Calculated properties

ordered MgHf₀.₅Ti₀.₅Ag₄ [Immm, #71] by r²SCAN+SOC → electronic density of states near the Fermi level (within about 0.4 eV) 0.404 states/eV per atom